DFT results

SiClOC(CH3)(CHC(CH3)(O)) adsorbed on Co/Si-terminated CoSi(100) | rev-vdW-DF2 | shortest bond from adsorbate O to surface Si 1.79 Å | shortest bond from adsorbate C to surface Co 2.05 Å | shortest bond from adsorbate Si to surface Co 2.21 Å | shortest bond from adsorbate Si to surface Si 2.36 Å | shortest bond from adsorbate Cl to surface Co 2.49 Å | longest C-C bond length within the adsorbate 1.51 Å
antipolar orthorhombic Pbca ZrO2 with cation fractions of 3.12% yttrium and 3.12% tantalum, fully relaxed, single Zr30YTaO64 SQS | r2SCAN+rVV10 | mean Bader charge of Y 2.25 e | mean Bader charge of Zr 2.69 e | mean Bader charge of Ta 3.04 e | mean Bader charge of O -1.34 e